formula & symmetry & case & functional & remark & result \\
\hline
NiCoSi & Pnma & neutral cobalt vacancy (V$_\text{Co}$), Co-rich & DFT-r2SCAN & - & defect formation energy (no ionic relaxation) 1.05 eV; net magnetic moment change Δμ 1.8 μB \\
alphaII-VO$_{5}$P & - & - & r2SCAN+rVV10 & - & ΔE$_{hull}$ 21 meV/atom; E$_{coh}$ 5.70 eV per atom; D$_{calc}$ 3.41 g/cm^3 \\
α-WLa$_{2}$O$_{6}$ & - & oxygen vacancy (V$_\text{O}$), Wyckoff position 2a (0, 0.01, 0.54) & r2SCAN with HSE06 band edges & further charges may be stable & zero-phonon energy for hole capture at a centre of charge +1 3.25 eV; reorganisation energy λ for hole capture by a centre of charge +1 0.99 eV; mean phonon energy E$_{ph}$ for capture of a hole by the +1 charge state 73 meV; lower-bound estimate of the Huang–Rhys parameter S for hole trapping in charge state +1 13.5; classical NMP hole-capture barrier (initial charge state +1) 1.28 eV; luminescence band maximum for radiative capture of a hole by the defect with charge +1 2.26 eV \\
Cd$_{3}$SeS$_{2}$ & Fdd2 & sulfur-on-cadmium antisite defect (S$_\text{Cd}$), Wyckoff 16b, (x, y, z) = (0.01, 0.08, 0.5) & r2SCAN+rVV10 with HSE06 band edges & - & (2-/-) level relative to the valence band maximum 1.75 eV; (2-/-) level's depth below the conduction band minimum 0.15 eV \\
CuAg$_{2}$AsS$_{4}$ & I$\bar{4}$ & (110) surface, terminated by half a layer of AgCu over S, from the bulk band edges & DFT-r2SCAN & - & ionization energy 5.54 eV \\
Ni3Si0.5Ge0.5 & Pm-3m & random alloy & DFT-r2SCAN & - & formation energy from the elements -0.34 eV per atom \\
NaPO$_{3}$ & P$\bar{1}$ & substitutional fluorine on the oxygen site (F$_\text{O}$), 2i, frac. coords. 0.13 0.73 0.51, growth conditions minimizing the defect's E$_{form}$ & r2SCAN with HSE06 band edges & - & formation energy with the Fermi level at midgap 0.97 eV \\
Ru3Al2Si3 & P-1 & Ru vacancy, site 2i at 0.37 0.03 0.23, in the growth that favours it most & r2SCAN with HSE06 band edges & - & formation energy in the 0 charge state with the Fermi level at the valence band maximum 1.80 eV; formation energy in the -1 charge state with the Fermi level at the valence band maximum 1.80 eV; formation energy in the -2 charge state with the Fermi level at the valence band maximum 1.81 eV \\
Ni$_{3}$Co$_{7}$ & Amm2 & (115) surface, terminated by Ni3Co7 over Ni3Co7 & DFT-r2SCAN & - & vacuum work function 5.00 eV \\
Ga$_{3}$InPd$_{4}$La$_{2}$ & P$\bar{4}$m2 & (112) surface, terminated by Ga over Pd & DFT-r2SCAN & - & vacuum work function 3.75 eV \\
Sc$_{0.625}$Mo$_{0.375}$N & Fm$\bar{3}$m & random solid solution & DFT-r2SCAN & - & V/N 10.8 Å^3/atom \\
hafnon (HfSiO$_{4}$) & - & substitutional phosphorus on the silicon site next to substitutional phosphorus on the silicon site (P$_\text{Si}$–P$_\text{Si}$) & DFT-HSE06 & - & metastable (2-/-) level relative to the valence band maximum 5.59 eV; metastable (2-/-) level's depth below the conduction band minimum 1.65 eV; metastable (3-/2-) level relative to the valence band maximum 6.72 eV; metastable (3-/2-) level's depth below the conduction band minimum 0.52 eV \\